At the Boltzmann equation in r2SCAN+U level, ScMnAsO6 (P312, No. 149) (temperature: 300) shows a mean relative phonon linewidth at 300 K (BTE, r2SCAN+U) of 0.81 % and a relative contribution of phonon coherences to the lattice thermal conductivity at 300 K (BTE, r2SCAN+U) of 1.25 %.
At the Boltzmann equation in r2SCAN+U level, Mg2NiO3 (Immm) (temperature: 300, grain: 20) shows a mean relative phonon linewidth at 300 K (BTE, r2SCAN+U) of 0.91 % and a relative contribution of phonon coherences to the lattice thermal conductivity at 300 K (BTE, r2SCAN+U) of 1.20 %.
According to Boltzmann equation in r2SCAN+U, SnNiCu2O4 (P2/m, No. 10) (temperature: 300) has a mean relative phonon linewidth at 300 K (BTE, r2SCAN+U) of 1.31 % and a relative contribution of phonon coherences to the lattice thermal conductivity at 300 K (BTE, r2SCAN+U) of 0.87 %.
According to Boltzmann equation in r2SCAN+U, FeAsO4 (Pbcn, No. 60) (temperature: 300) has a mean relative phonon linewidth at 300 K (BTE, r2SCAN+U) of 1.27 % and a relative contribution of phonon coherences to the lattice thermal conductivity at 300 K (BTE, r2SCAN+U) of 4.06 %.